Computed values

Within G0W0 with spin-orbit coupling, orthorhombic Ge1 O16 Si7 (Immm, no. 71) is found to have a calculated energy gap of 8.12 eV.
Within DFT-HSE06, LiAsO3 (C2/c) is found to have a calculated energy gap of 5.29 eV.